Calculated properties

crystal; symmetry; system; method; E_vac − EF [eV]
(001)-oriented TiCr2SiB4 surface; Pmmm, no. 47; -; DFT (r2SCAN); 5.0
(11-24)-oriented HfBeGe surface; P6_3/mmc, no. 194; -; DFT (r2SCAN); 4.3
(110)-oriented Ti2NbN4 surface; Cmmm, no. 65; -; DFT-PBEsol; 1.9
(010)-oriented RhHg3 surface; Cmmm, no. 65; -; r²SCAN+rVV10; 3.8
(100)-oriented Zr5SnTe2 surface; I4/mcm, no. 140; -; r²SCAN+rVV10; 3.7
(10-17)-oriented LuCu2Zn2P3 surface; R-3m, no. 166; -; DFT (r2SCAN); 4.7
(301)-oriented Ni4O5 surface; I4/m, no. 87; -; DFT (r2SCAN); 6.0
(130)-oriented Tm3Mg11 surface; Immm, no. 71; -; DFT (r2SCAN); 3.8
Ba5YO6; C2/m; (10-1) surface; DFT (r2SCAN); 2.5
(0001)-oriented V2Au3N surface; P-3m1, no. 164; -; DFT-PBEsol; 5.3
(210)-oriented NiIrSi surface; F-43m, no. 216; without spin polarization; DFT (r2SCAN); 5.1
(10-10)-oriented Li2NiPt3 surface; P-62m, no. 189; -; DFT (r2SCAN); 3.8
(10-12)-oriented BaCu2 surface; P6/mmm, no. 191; -; r²SCAN+rVV10; 2.7
(100)-oriented L10 NiPt surface; -; -; DFT (r2SCAN); 4.7
(103)-oriented Na4Pd2O surface; I4/mmm, no. 139; -; DFT (r2SCAN); 2.5
(130)-oriented MnRuSn surface; Cmcm, no. 63; -; DFT (r2SCAN); 4.6
(10-11)-oriented ReB2-type WB2 surface; -; -; DFT (r2SCAN); 4.7
(111)-oriented LiLaMg2 surface; P4_2/mmc, no. 131; -; DFT (r2SCAN); 3.0
(001)-oriented K3W2O7 surface; I4/mmm, no. 139; -; r²SCAN+rVV10; 1.3
(100)-oriented Sc4SbSeBr4 surface; P2/c, no. 13; -; DFT (r2SCAN); 3.9
LiPd3H4; Pbam; (021) surface; DFT-PBEsol; 4.5
(110)-oriented Cu4In2Sn surface; Cmcm, no. 63; -; DFT (r2SCAN); 4.4
(101)-oriented ZnCo2Se4 surface; C2/m, no. 12; without spin polarization; r²SCAN+rVV10; 5.1
Ta4As3; C2/m; (10-1) surface; r²SCAN+rVV10; 4.0